Relaxed structures from a DFT study of the recoil ejection of Br from the surface of initially bare Si(100), with buckled dimers (p(2×2)), then modified (added Br: 10.2 per nm²)

They can include metastable forms, forms that only their symmetry keeps from distorting, and reference structures, such as a clean host or a free molecule. Many lattices were held, and may come from another functional. Learned potentials proposed many of the starting structures, and made any amorphous part.

A slab (12 Br, 16 H and 56 Si atoms), relaxed in r2SCAN with the first 32 atoms held:
84
Lattice="10.8715 0 0 0 10.8715 0 0 0 27.2" pbc="T T F"
H 0.814 0.797 2.007
H 6.227 0.815 2
H 1.92 1.904 2.007
H 7.338 1.927 2
H 3.515 3.532 2.007
H 8.969 3.509 2
H 4.622 4.638 2.007
H 10.08 4.62 2
H 6.25 6.233 2.007
H 0.791 6.251 2
H 7.356 7.339 2.007
H 1.903 7.362 2
H 3.533 8.945 2
H 8.951 8.968 2.007
H 4.644 10.056 2
H 10.057 10.074 2.007
Si 0 0 2.929
Si 5.436 0 2.929
Si 2.718 2.718 2.929
Si 8.154 2.718 2.929
Si 0 5.436 2.929
Si 5.436 5.436 2.929
Si 2.718 8.154 2.929
Si 8.154 8.154 2.929
Si 4.077 1.359 4.287
Si 9.513 1.359 4.287
Si 1.359 4.077 4.287
Si 6.795 4.077 4.287
Si 4.077 6.795 4.287
Si 9.513 6.795 4.287
Si 1.359 9.513 4.287
Si 6.795 9.513 4.287
Si 10.86 2.709 5.639
Si 2.703 5.438 5.63
Si 8.145 5.443 5.592
Si 5.434 8.172 5.641
Si 2.763 10.866 5.624
Si 8.122 0.021 5.674
Si 5.441 2.692 5.683
Si 0.014 8.148 5.656
Si 1.39 1.328 6.941
Si 6.818 6.802 6.941
Si 4.021 4.056 6.975
Si 9.435 4.065 6.95
Si 1.38 6.783 7.033
Si 9.513 9.529 6.974
Si 4.158 9.585 7.038
Si 6.775 1.35 7.146
Si 5.452 5.398 8.216
Si 10.804 5.384 8.292
Si 8.176 8.15 8.31
Si 2.787 8.21 8.31
Si 0.032 10.867 8.308
Si 2.662 2.707 8.358
Si 8.149 2.757 8.471
Si 5.456 10.867 8.626
Si 0.763 3.562 9.464
Si 4.346 6.961 9.505
Si 10.035 1.814 9.582
Si 9.431 6.675 9.654
Si 1.326 9.414 9.684
Si 6.659 4.098 9.752
Si 3.808 1.348 9.868
Si 7.107 9.528 9.913
Br 2.951 5.796 10.77
Si 7.639 5.865 10.943
Si 10.611 8.209 10.912
Si 6.064 7.682 10.956
Si 2.031 0.234 11.127
Si 5.276 2.714 11.121
Si 9.055 9.882 11.432
Si 10.551 0.893 11.698
Br 0.641 3.993 11.683
Br 6.736 1.269 12.006
Br 0.601 7.54 12.852
Br 4.47 3.651 12.96
Br 8.177 5.296 13.019
Br 5.128 7.701 12.978
Br 3.118 10.614 13.006
Br 8.206 9.322 13.427
Si 10.56 1.426 14.084
Br 1.209 2.892 14.777
Br 8.632 2.157 14.881
Br 0.189 10.469 15.231
